formula, symmetry, theory, formation energy [eV per atom]
tetragonal Y2Zr3C2N3, I4/mmm, r²SCAN, -1.55
triclinic Ba3MgNb32O56, P1, r²SCAN, -2.75
orthorhombic AcRuO3, Pnma, r²SCAN, -2.37
hexagonal Sc3Zr2Bi3, P63/mcm, r²SCAN+rVV10, -0.65
Pb5ThHf4O15, R3c, r²SCAN, -2.75
Na3CuTe2, Ibam, r²SCAN, -0.75
monoclinic NaCaAlGeO5, P21, r²SCAN, -2.56
Ti2Si, Immm, r²SCAN, -0.51